1. Rb3CoH6 (Fm-3m), +2.4% biaxial strain in the (111) plane: HSE06+BSE median energy of optical excitations 7.156 eV
2. cubic GaGdO3 (Pm-3m, cubic): TPSSh (remark: doubtful: the result may have an error that comes from the set-up or the analysis) median energy of optical excitations 10.32 eV
3. β-GaSe (P6_3/mmc, hexagonal), uniaxial strain ∥ [0001]: +1%, transverse dimensions constant: TASK median energy of optical excitations 5.997 eV
4. orthorhombic AlGa2B2N5 (Imm2, orthorhombic): mBJ median energy of optical excitations 10.57 eV
5. orthorhombic TlK2PO4 (Imm2, orthorhombic): G0W0+BSE median energy of optical excitations 8.444 eV
6. RbScGaF7 (Immm): evGW0@r2SCAN median energy of optical excitations 18.82 eV
7. orthorhombic In2CuNaSe4 (Fmm2, orthorhombic): DFT-PBEsol median energy of optical excitations 3.028 eV
8. Sr3PSb (Pmmn): DFT-PBEsol median energy of optical excitations 2.930 eV
9. trigonal Pb3Cl2Br4 (P-3m1, trigonal), in the unit cell of Sn3Cl2Br4: r2SCAN+rVV10 median energy of optical excitations 5.953 eV
10. α-quartz SiO2 (P3221), +1.2% shear strain between [11-20] and [0001]: DFT-PBEsol median energy of optical excitations 12.79 eV, strain energy per atom 0.301 meV/atom, τ 0.637 GPa
11. cubic AlCoNbLi (F-43m, cubic): HSE06+BSE median energy of optical excitations 2.594 eV
12. monoclinic InAgTe2 (P2_1, monoclinic): GW (G₀W₀@HSE06) median energy of optical excitations 3.917 eV
13. cubic U2RbKO6 (Fm-3m, cubic), uniaxial strain ∥ [111]: +3%, transverse dimensions constant: DFT-HSE06 (remark: doubtful: the result may have an error that comes from the set-up or the analysis) median energy of optical excitations 10.16 eV
14. hexagonal WSi2 (P6222), +2% uniaxial strain along [0001]: DFT-r2SCAN median energy of optical excitations 3.420 eV, strain energy per atom 5.649 meV/atom, longitudinal stress in uniaxial tension (+) or compression (−) 6.664 GPa
15. rhombohedral TaBiBa2O6: vdW-DF-cx median energy of optical excitations 6.319 eV
16. Au2BiScSe4 (Amm2): DFT-PBEsol median energy of optical excitations 2.340 eV